We ran DFT-r2SCAN on the In(Sn) defect (site 2 of 2) in Sn4GeSe10 (P-3m1) (1-in-12 replacement) (remark: doubtful: it includes the strain energy of another functional's geometry) and found that its substitution energy is 0.36 eV.
We ran DFT-HSE06 on In substituting for Al in Rh6Al2B (Fm-3m) (1 in 8) and found that its substitution energy is 1.04 eV.
When Ba substituting for Fr in FrNa2Cu3P2 (R-3m) (1 in 4) is calculated with DFT-HSE06 (remark: doubtful: it includes the strain energy of another functional's geometry), the substitution energy is -0.46 eV.
We ran DFT-PBEsol on the Au(Mg) defect in MgBi2O6 (magnesium bismuth oxide) (P42/mnm) (1-in-4 replacement) (remark: doubtful) and found that its substitution energy is 6.30 eV.
When the Se(O) defect (site 1 of 9) in Zn3BPO7 (Cm) (1-in-28 replacement) is calculated with r2SCAN+D3(BJ)-ATM, the substitution energy is 3.87 eV.
We ran MS-B86bl on Ag substituting for Zn in ZnSbI (C2/c) (1 in 10) (remark: doubtful: it includes the strain energy of another functional's geometry) and found that its substitution energy is 0.55 eV.
When the Ge(Al) defect (next to 3 P and 1 Sb) in Al5PAsSb3 (R3m) (1-in-20 replacement) is calculated with DFT-PBEsol, the substitution energy is 1.30 eV.
When Ti substituting for La in La2BiO2 (I4/mmm) (1 in 10) is calculated with DFT-HSE06, the substitution energy is 2.47 eV.
We ran SevenNet-l3i5 (machine-learned potential) on the Rh(Ga) defect in wolframite-type GaTaO4 (P2/c) (1-in-4 replacement) and found that its substitution energy is 3.17 eV.
We ran DFT-r2SCAN on the Al(Si) defect (site 2 of 2) in LaThPt4Si4 (lanthanum thorium platinum silicide) (C2/m) (1-in-12 replacement) (remark: doubtful: the cells may differ in a second way, such as a distortion that only some of them made, so their differences needn't come from the stated change) and found that its substitution energy is -0.17 eV.
When the Se(P) defect in In5P2AsSb2 (Cm) (1-in-6 replacement) is calculated with WC (remark: doubtful: it includes the strain energy of another functional's geometry), the substitution energy is -0.20 eV.
When the Pt(Te) defect in hexagonal GaTe (P63/mmc) (1-in-16 replacement) is calculated with HSE06+D3(BJ) (remark: doubtful: it includes the strain energy of another functional's geometry), the substitution energy is 1.54 eV.